compound; case; functional; remark; infrared intensity per cell for polarization perpendicular to the surface [km/mol]
low-cristobalite SiO2(101) (single-silanol coverage: 4.9 nm⁻²); "band of the Si-O stretch of OH bonded to Si (mixed with the motion of the slab's own bonds; the higher in wavenumber of 2 such; 2 modes per cell) at the reacting site after the step Ru(chd)(CO)3 → Ru(chd)(CO)2* + CO (chd = 1,3-cyclohexadiene), lateral cell size 1.6 nm²"; r²SCAN+rVV10; "not checked against measurements; the product may have lower forms"; 77